Relaxed structures from a DFT study of the aqueous cleavage of the Si-Ge bond of SiH3-GeH3 (a cluster model of SiGe) by NH2O⁻; 3 further explicit waters

They can include metastable forms and fragments. Learned potentials proposed many of the starting structures.

The reactants' complex (1 Ge, 14 H, 1 N, 4 O and 1 Si atoms, charge -1, singlet), relaxed in B3LYP-D4 in a continuum of water:
21
pbc="F F F"
Si 0.577 1.081 2.025
Ge 1.266 -1.202 1.902
O -1.336 -0.356 -1.736
N -0.083 -1.051 -1.778
O 1.704 1.01 -1.713
O -2.556 -1.117 0.416
O -0.949 2.172 -1.815
H 1.748 1.983 1.872
H -0.417 1.402 0.974
H -0.042 1.34 3.352
H 0.043 -2.141 1.842
H 2.088 -1.578 3.153
H 2.136 -1.466 0.658
H -0.107 -1.673 -2.593
H -0.053 -1.684 -0.969
H 1.002 1.689 -1.742
H 1.15 0.166 -1.74
H -2.073 -0.808 -0.43
H -1.85 -1.415 1.009
H -1.105 1.15 -1.763
H -1.141 2.499 -0.924

The products' complex (1 Ge, 14 H, 1 N, 4 O and 1 Si atoms, charge -1, singlet), relaxed in B3LYP-D4 in a continuum of water:
21
pbc="F F F"
Si -1.207 1.833 -0.417
Ge -0.46 -2.564 -0.917
O 0.148 0.812 0.372
N 1.399 0.822 -0.295
O 0.136 -0.759 2.514
O 2.879 -0.704 1.467
O -2.626 2.747 -0.999
H -0.309 3.036 -0.321
H -2.026 1.33 0.728
H -1.013 1.061 -1.692
H -0.771 -3.873 -1.668
H -1.779 -1.884 -0.514
H 0.36 -2.889 0.342
H 1.668 1.806 -0.427
H 1.243 0.45 -1.242
H 0.102 -0.173 1.702
H 0.347 -1.633 -1.836
H -0.203 -1.613 2.208
H 2.447 -0.141 0.76
H -2.455 3.242 -1.814
H 2.12 -0.905 2.047

An intermediate (1 Ge, 14 H, 1 N, 4 O and 1 Si atoms, charge -1, singlet), relaxed in B3LYP-D4 in a continuum of water:
21
pbc="F F F"
Si -1.364 -0.048 -0.65
Ge -3.553 -0.102 -1.96
O 0.289 -0.027 0.218
N 0.262 0.153 1.631
O 2.131 1.744 -0.696
O 2.403 -1.774 0.016
O 2.878 -0.22 2.424
H -1.675 1.328 -0.152
H -0.579 -0.275 -1.899
H -1.828 -1.175 0.215
H -3.738 0.978 -3.09
H -4.882 0.096 -1.141
H -3.888 -1.418 -2.756
H -0.365 -0.564 2.018
H -0.197 1.054 1.816
H 2.948 1.228 -0.77
H 1.457 1.089 -0.379
H 1.584 -1.225 -0.041
H 2.827 -1.407 0.816
H 3.366 0.583 2.189
H 1.922 -0.018 2.192

An intermediate (1 Ge, 14 H, 1 N, 4 O and 1 Si atoms, charge -1, singlet), relaxed in B3LYP-D4 in a continuum of water:
21
pbc="F F F"
Si 1.413 -1.124 -0.637
Ge -0.032 2.149 -1.918
O 1.584 -2.456 0.386
N 0.559 -2.475 1.401
O -2.612 0.338 -0.634
O -1.317 -0.306 1.749
O 0.041 2.112 1.908
H 0.104 -1.218 -1.316
H 2.543 -1.278 -1.578
H 1.516 0.107 0.17
H 1.156 1.126 -2.286
H 0.379 3.217 -3.04
H 0.819 2.875 -0.761
H 1.069 -2.554 2.286
H 0.077 -3.371 1.274
H -1.938 0.913 -1.087
H -2.727 -0.415 -1.236
H -1.788 -0.164 0.895
H -0.689 -1.05 1.588
H 0.26 2.335 0.986
H -0.417 1.239 1.848
